DFT results

Cs3USe4 (cesium uranium selenide) (#13) by r²SCAN+rVV10 => shortest U–Se bond length 2.70 angstrom, shortest Cs–Se bond length 3.41 angstrom